Simulation summary

Formula, Symmetry, System, Method, Remark, Defect formation energy [eV]
Fr2PtTe2, Immm, "neutral Fr interstitial, 35-atom cell, from the pure elements", DFT (PBEsol), -, 1.85
Ba3Rh2BiO9, P-3m1, "neutral Bi interstitial, 30-atom cell, from the pure elements", DFT (r2SCAN), doubtful, 3.45